Calculated properties

orthorhombic ScPrO3 | r2SCAN meta-GGA | stiffness coefficient c11 274 GPa | stiffness coefficient c12 112 GPa | stiffness coefficient c13 129 GPa | stiffness coefficient c22 269 GPa | stiffness coefficient c23 115 GPa | stiffness coefficient c33 292 GPa
Bi3In5 (I4/mcm) | r²SCAN+rVV10 | stiffness coefficient c11 57.9 GPa | stiffness coefficient c12 48.4 GPa | stiffness coefficient c13 41.2 GPa | stiffness coefficient c33 55.0 GPa | stiffness coefficient c44 14.2 GPa | stiffness coefficient c66 3.3 GPa
Ba3Si2B6O16 (P-1) | r2SCAN meta-GGA | stiffness coefficient c45 -18.1 GPa | stiffness coefficient c46 3.9 GPa | stiffness coefficient c56 7.0 GPa
Zn4AuPd3La2 (P-4m2) | r2SCAN meta-GGA | stiffness coefficient c11 113 GPa | stiffness coefficient c12 74.4 GPa | stiffness coefficient c13 96.9 GPa | stiffness coefficient c33 120 GPa | stiffness coefficient c44 20.4 GPa | stiffness coefficient c66 4.5 GPa
Ca2CuN (Cmcm) | r2SCAN meta-GGA | stiffness coefficient c44 26.3 GPa | stiffness coefficient c55 31.2 GPa | stiffness coefficient c66 33.0 GPa
Ir4TbB4 (P42/n) | r2SCAN meta-GGA | stiffness coefficient c16 40.9 GPa
Ag3P2O8 (P1) | r2SCAN meta-GGA | stiffness coefficient c45 -1.8 GPa | stiffness coefficient c46 -3.0 GPa | stiffness coefficient c56 -4.4 GPa
Cr2GaNaO8 (C2/m) | r2SCAN meta-GGA | stiffness coefficient c46 -3.7 GPa